Simulation summary

- ZrTi3O8 (Cmmm), +1.5% shear deformation between [100] and [010]: PBE (remark: doubtful) m_e* 0.95 m_e
- VTiCN (P4/mmm): LAK (remark: doubtful: it includes the strain energy of another functional's geometry) enthalpy of formation -1.0 eV/atom
- TiSi2C3 (P3m1), +1% strain applied along the [0001] axis: PET-OMat-S (machine-learned potential) strain energy per atom 1.197 meV per atom, uniaxial stress (tension positive) 3.485 GPa
- rock-salt SrS (Fm-3m): LDA shear modulus (VRH average) 37.99 GPa, E_VRH 94.04 GPa, elastic tensor component C11 139.8 GPa, elastic tensor component C12 19.77 GPa, elastic tensor component C44 27.73 GPa
- HfTiSi4N8 (Pm): PET-OMAD-S (machine-learned potential) bulk modulus B_0 170 GPa
- TiV3O8 (Cmmm): PW91 (remark: doubtful: it includes the strain energy of another functional's geometry) total-energy difference E − E(ordered Immm) -1.205 meV per atom
- RuRh (C2/m), biaxial ε_∥ = +0.8%, (100) plane: PBE a-axis length 8.927 Å, unit-cell parameter b 2.713 Å, cell parameter along the c axis 4.720 Å, mass per unit volume 12.03 g/cm^3, mean nearest-neighbour distance 2.681 Å, d_min(Ru–first shell) 2.675 Å
- Li6MoO6 (R-3): PBEsol enthalpy of formation -2.0 eV/atom
- MoSeTe (P-6m2), biaxial ε_∥ = +1%, (0001) plane: LDA strain energy per atom 2.342 meV per atom, mean in-plane stress (negative in compression) 1.940 GPa
- K4CdP2 (R-3m), -0.8% strain applied along the [11-20] axis: HSE06@PBE computed minimum direct band gap 1.550 eV
- In3AlN4 (Pm), biaxial ε_∥ = +3%, (001) plane: r²SCAN computed minimum direct band gap 0.537 eV
- Na2LiInP2 (P-4m2): PBE enthalpy of formation -0.5 eV/atom
- Mg2CdZnS4 (I-42m): PBE enthalpy of formation -1.1 eV/atom
- CoNi3Si8 (Pm-3m), under biaxial strain of +1% in the (001) plane, other dimensions fixed: r²SCAN strain energy per atom 2.850 meV per atom, mean in-plane stress (negative in compression) 3.719 GPa
- CdHgSSe (P3m1), biaxial ε_∥ = -3%, (0001) plane: PET-OMAD-S (machine-learned potential) mean atomic volume 26 A^3/atom
- K3BiNb2O9 (P4mm): PBE mass per unit volume 5.250 g/cm^3, mean nearest-neighbour distance 2.186 Å, a-axis length 4.101 Å, cell parameter along the c axis 12.34 Å, mean bond length between the Bi site and its 6 nearest neighbours 2.103 Å